Computed values

Calculations on MgCuBaTe$_3$ (space group Cmcm, No. 63) with r2SCAN+rVV10 yield a theoretical electronic band gap of 0.00 eV.
With HSE06, we obtain for Ag5PSe6 (space group C2/m) a theoretical electronic band gap of 0.00 eV.
Calculations on UScTe$_3$ (space group Cmcm, No. 63) with HSE06 yield a theoretical electronic band gap of 0.00 eV.
Calculations on GaZnFe$_{14}$ (space group Cmmm, No. 65) with r2SCAN yield a theoretical electronic band gap of 0.00 eV.
Calculations on MgAg8Au2 (space group C2/m) with r2SCAN yield a theoretical electronic band gap of 0.00 eV.
Calculations on CeRbTe$_4$ (space group P4/nbm, No. 125) with HSE06 yield a theoretical electronic band gap of 1.00 eV.
Calculations on GaIr$_2$B (space group Cmcm, No. 63) with r2SCAN yield a theoretical electronic band gap of 0.00 eV.
Calculations on NaAg2InF6 (space group P21/c) with HSE06 yield a theoretical electronic band gap of 3.62 eV.
With r2SCAN, we obtain for PdBa$_2$PoO$_6$ (space group Fm$\bar{3}$m, No. 225) a theoretical electronic band gap of 0.38 eV.
With HSE06, we obtain for Na3Cr2VTe6 (space group C2/m) a theoretical electronic band gap of 0.40 eV.
With r2SCAN, we obtain for Ba3Sr3Zn2In (space group P-62m) a theoretical electronic band gap of 0.00 eV.
With HSE06, we obtain for KLiBeS2 (space group I-4m2) a theoretical electronic band gap of 4.20 eV.
Calculations on Ca2AcNbN4 (space group Pmn21) with HSE06 yield a theoretical electronic band gap of 3.01 eV.
Calculations on TiCr$_3$GaSe$_8$ (space group R3m, No. 160) with HSE06 yield a theoretical electronic band gap of 1.14 eV.
With HSE06, we obtain for CuAgSe (space group C2/m, No. 12) a theoretical electronic band gap of 0.00 eV.
Calculations on Am$_2$Se$_2$S (space group Cmcm, No. 63) with r2SCAN+rVV10 yield a theoretical electronic band gap of 0.00 eV.